Si diffusion along the Σ13 (31-40)[0001] symmetric tilt grain boundary in hcp Ru
functional: RPBE
remark: the same calculation in r2SCAN missed its lab check
migration energy of the substitutional silicon–ruthenium vacancy complex along [0001]: 1.46 eV
migration energy of the substitutional silicon–ruthenium vacancy complex along [5-720]: 2.37 eV
migration energy of the Si interstitial or interstitialcy along [0001]: 1.54 eV
migration energy of the Si interstitial or interstitialcy along [5-720]: 2.00 eV